First-principles data

According to r²SCAN-D4/SMD//B3LYP-D4, the aqueous cleavage of the Si-Ge bond of Si(GeH3)3-GeH3 (a cluster model of SiGe) by OH⁻ with N(CH3)4⁺ (3 further explicit waters, etchant at 1 mol/L, its parts already together, associative path) (remark: this method missed its lab check; the change with temperature is unreliable; ωB97M-V's barriers for Ge and SiGe are far above those from measured etch rates) has a log₁₀(k_TST/s⁻¹) per bond (80 °C, [preassociated etchant] = 1 M) of 2.6. According to PBE0-D3(BJ)/SMD//B3LYP-D4, Si-Si bond cleavage in SiH₂(SiH₃)-SiH₃ (a cluster model of silicon) by HF in aqueous solution (4 further explicit waters, etchant at 1 mol/L, direct path with no adduct) (remark: this method missed its lab check; the change with temperature is unreliable) has a common logarithm of the transition-state theory (TST) rate per bond per second in 1 molar etchant at 80 °C of -5.1. According to ωB97M-V/C-PCM//B3LYP-D4, the Si-N bond-breaking step in wet etching of SiCN (modeled by the Si(OH)₃-N(CH₃)SiH₃ cluster) by liquid water (3 further explicit waters, in pure water, associative path) (remark: this method missed its lab check; the change with temperature is unreliable; ωB97M-V's Si-N barriers are far below those from measured etch rates) has a base-10 logarithm of the per-bond Eyring rate (s⁻¹) in neat water at 80 °C of -1.8 and a base-10 logarithm of the per-bond Eyring rate (s⁻¹) in neat water at 160 °C of -0.6. At the LC-ωPBE-D3(BJ)/SMD//B3LYP-D4 level, rupture of the silicon–oxygen bond of the low-k organosilicate model compound Si(CH₃)(OH)₂-OSiH₃ by the HF₂⁻ anion in an aqueous medium (no further explicit waters, etchant at 1 mol/L, associative path) (remark: this method missed its lab check; the change with temperature is unreliable; with so few waters the barrier may be far off) shows a common logarithm of the transition-state theory (TST) rate per bond per second in 1 molar etchant at 80 °C of 4.6. At the ωB97M-V/C-PCM//B3LYP-D4 level, Mo–O bond cleavage in MoO₂(OH)-OMoO₂OH (a cluster model of MoO₃) by HF in aqueous solution (2 further explicit waters, etchant at 1 mol/L, a path on which the metal first binds the new group) (remark: this method missed its lab check; the change with temperature is unreliable; the metal has fewer neighbors than in many solids, so may react far more easily than its film; the metal may hold too few waters; ωB97M-V's barriers on metals are below measured ones; forms with a further bridge, which can be much lower, were left out) shows a common logarithm of the transition-state theory (TST) rate per bond per second in 1 molar etchant at 80 °C of 7.8. According to PBE0-D3(BJ)/SMD//B3LYP-D4, the breaking of the Si-Ge bond in a cluster model of SiGe, SiH₃-GeH₃, by HF with H₃O⁺ participation in the aqueous phase (3 further explicit waters, etchant at 1 mol/L, its parts already together, direct path with no adduct) (remark: this method missed its lab check; the change with temperature is unreliable; ωB97M-V's barriers for Ge and SiGe are far above those from measured etch rates) has a log₁₀(k_TST/s⁻¹) per bond (80 °C, [preassociated etchant] = 1 M) of -6.4. According to PBE0-D3(BJ)/SMD//B3LYP-D4, the Si-Ge bond-breaking step in wet etching of SiGe (modeled by the SiH₂(GeH₃)-GeH₃ cluster) by liquid water (4 further explicit waters, in pure water, direct path with no adduct) (remark: this method missed its lab check; the change with temperature is unreliable; ωB97M-V's barriers for Ge and SiGe are far above those from measured etch rates) has a base-10 logarithm of the per-bond Eyring rate (s⁻¹) in neat water at 80 °C of -7.0 and a base-10 logarithm of the per-bond Eyring rate (s⁻¹) in neat water at 160 °C of -5.0. According to DLPNO-CCSD(T)/CBS//B3LYP-D4 plus ωB97M-V/SMD solvation, Si-C bond oxidation of SiF₃-CH₂SiH₃ (cluster model for SiC or SiCO) by aqueous H₂O₂ (3 further explicit waters, etchant at 1 mol/L, multistep oxidation) (remark: this method missed its lab check; the change with temperature is unreliable) has a common logarithm of the transition-state theory (TST) rate per bond per second in 1 molar etchant at 80 °C of -7.7. At the LC-ωPBE-D3(BJ)/SMD//B3LYP-D4 level, the wet-etch step in which aqueous NH₂OH, reacting through its O, breaks the Ti-O bond of Ti(OH)₃-OTi(OH)₃ (cluster model for TiO₂) (3 further explicit waters, etchant at 1 mol/L, a path on which the metal first binds the new group) (remark: this method missed its lab check; the change with temperature is unreliable; the metal has fewer neighbors than in many solids, so may react far more easily than its film; the metal may hold too few waters; ωB97M-V's barriers on metals are below measured ones; forms with a further bridge, which can be much lower, were left out) shows a common logarithm of the transition-state theory (TST) rate per bond per second in 1 molar etchant at 80 °C of 7.2. According to LC-ωPBE-D3(BJ)/SMD//B3LYP-D4, the breaking of the Ti-O bond in a cluster model of TiO₂, TiF₃-OTi(OH)₃, by HF with H₃O⁺ participation in the aqueous phase (3 further explicit waters, etchant at 1 mol/L, its parts already together, a path on which the metal first binds the new group) (remark: this method missed its lab check; the change with temperature is unreliable; the metal has fewer neighbors than in many solids, so may react far more easily than its film; the metal may hold too few waters; ωB97M-V's barriers on metals are below measured ones; forms with a further bridge, which can be much lower, were left out) has a log₁₀(k_TST/s⁻¹) per bond (80 °C, [preassociated etchant] = 1 M) of 6.5. According to r²SCAN-D4/SMD//B3LYP-D4, aqueous-phase scission of the tungsten–oxygen bond in WO₂(OH)-OWO₂OH (a molecular model for WO₃) by the F⁻ ion (4 further explicit waters, etchant at 1 mol/L, a path on which the metal first binds the new group) (remark: this method missed its lab check; the change with temperature is unreliable; the metal has fewer neighbors than in many solids, so may react far more easily than its film; the metal may hold too few waters; ωB97M-V's barriers on metals are below measured ones; forms with a further bridge, which can be much lower, were left out) has a common logarithm of the transition-state theory (TST) rate per bond per second in 1 molar etchant at 80 °C of 7.0. At the DLPNO-CCSD(T)/CBS//B3LYP-D4 plus ωB97M-V/SMD solvation level, the aqueous oxidation of the Si-Si bond of SiH3-SiH3 (a cluster model of silicon) by H2SO5 (3 further explicit waters, etchant at 1 mol/L, its parts already together, one-step oxidation) (remark: this method missed its lab check; another saddle is lower in this method) shows a log₁₀(k_TST/s⁻¹) per bond (25 °C, [preassociated etchant] = 1 M) of -10.2. According to ωB97M-V/C-PCM//B3LYP-D4, the oxidation of the Ge–Si bond in the SiGe cluster model GeH(SiH₃)F-SiH₃ by HO₂⁻ in water (3 further explicit waters, etchant at 1 mol/L, multistep oxidation) (remark: this method missed its lab check; the change with temperature is unreliable; ωB97M-V's barriers for Ge and SiGe are far above those from measured etch rates) has a common logarithm of the transition-state theory (TST) rate per bond per second in 1 molar etchant at 80 °C of 7.7. According to DLPNO-CCSD(T)/CBS//B3LYP-D4 plus ωB97M-V/SMD solvation, Ge–Si bond cleavage in GeH₂(SiH₃)-SiH₃ (a cluster model of SiGe) by HF in aqueous solution (2 further explicit waters, etchant at 1 mol/L, direct path with no adduct) (remark: this method missed its lab check; the change with temperature is unreliable; ωB97M-V's barriers for Ge and SiGe are far above those from measured etch rates) has a common logarithm of the transition-state theory (TST) rate per bond per second in 1 molar etchant at 80 °C of -19.9. According to ωB97M-V/C-PCM//B3LYP-D4, Sc–N bond cleavage in ScCl₂(H₂O)-NHSc(OH)₂(H₂O) (a cluster model of ScN) by H₃PO₄ in aqueous solution (3 further explicit waters, etchant at 1 mol/L, a path on which the metal first binds the new group) (remark: this method missed its lab check; the change with temperature is unreliable; rough, as its top isn't a saddle; the metal has fewer neighbors than in many solids, so may react far more easily than its film; the metal may hold too few waters; ωB97M-V's barriers on metals are below measured ones; forms with a further bridge, which can be much lower, were left out) has a common logarithm of the transition-state theory (TST) rate per bond per second in 1 molar etchant at 80 °C of 1.7 and a common logarithm of the transition-state theory (TST) rate per bond per second in 1 molar etchant at 160 °C of 3.7. At the LC-ωPBE-D3(BJ)/SMD//B3LYP-D4 level, the scission of the Si-N bond of Si(NH₂)F₂-N(SiH₃)₂ (a Si3N4 model cluster) by H₂PO₄⁻ in aqueous solution (3 further explicit waters, etchant at 1 mol/L, associative path) (remark: this method missed its lab check; the change with temperature is unreliable; rough, as its top isn't a saddle; ωB97M-V's Si-N barriers are far below those from measured etch rates) shows a common logarithm of the transition-state theory (TST) rate per bond per second in 1 molar etchant at 80 °C of 6.6 and a common logarithm of the transition-state theory (TST) rate per bond per second in 1 molar etchant at 160 °C of 6.0.